With HSE06 ΔSCF on r²SCAN+rVV10 geometries, we obtain for a Cl atom (bonded to Al of the surface) of the adsorbed product of the step SiCl3* → SiCl2* + Cl* (earlier: Si2Cl6 dissociates at its bond to SiCl3; SiCl3 = trichlorosilyl) on bare, unpassivated (0001) surface of the α polymorph of Al2O3 (0.73 nm⁻² coverage) (remark: not checked against measurements; the product may have lower forms) a Cl 2p3/2 binding energy shift relative to Cl bonded to Si in gas-phase Si2Cl6 of -2.85 eV.
With RPBE ΔSCF on r²SCAN+rVV10 geometries, we obtain for a Cl atom (bonded to W, and to Cu of the surface; one of 2 alike) of intact adsorbed WCl5 on clean Cu(111) surface (1.14 nm⁻² coverage) (remark: not checked against measurements; may be in another magnetic state) a BE(Cl 2p3/2) + Φ(adsorbate-free surface) − BE(Cl 2p3/2, Cl bonded to H in HCl gas) of -4.60 eV.